Simulation summary

At the PBEsol ΔSCF on r2SCAN+rVV10 geometries level, a surface Y atom (bonded to 5 O, and to O of the adsorbate; 1.5 Å below the adsorbate-free surface's top heavy atom) beside reacted HCOOH (split into CHO2 (on Y) and H (on O)) on hydroxyl-terminated bixbyite Y$_2$O$_3$(111) with 3.1 bridging OH groups per square nanometer (areal coverage of 0.52 per square nanometer) (remark: its lab check passed, but had no case like this; its calibration, in a metal, may not carry over; other products may be lower; less sure for a transition metal in a compound) shows an Y 3d5/2 BE (vs. E$_{vac}$ of the adsorbate-free surface, one-point calibration to experiment) of 160.34 eV.